Cu2O (Pn-3m), Cl on O's site next to interstitial H, charge -2, C1 symmetry by PBEsol at r2SCAN's lattice (remark: the structure may be metastable in r2SCAN) => smallest bond length r(H–Cu) at the defect centre 1.560 angstrom